DFT results

compound; space group; case; method; largest local spin magnetic moment μ_spin [μ_B]; strain-induced change in total energy [meV atom⁻¹]; average in-plane normal stress (+ tensile, − compressive) [GPa]
trigonal TlNiAlF6; No. 149; +1.2% equibiaxial strain in (0001); HSE06; 1.799; 1.036; 1.312
zircon gadolinium vanadate; -; +1.5% equibiaxial strain in (100); r2SCAN; 6.752; 5.567; 4.510